Calculated properties

PBE+U predicts that MnFeGaO₄ (#74) has a maximum local spin moment of 4.540 μ_B. HSE03 predicts that CoMgAl₄O₈ (#216) has a maximum local spin moment of 2.676 μ_B.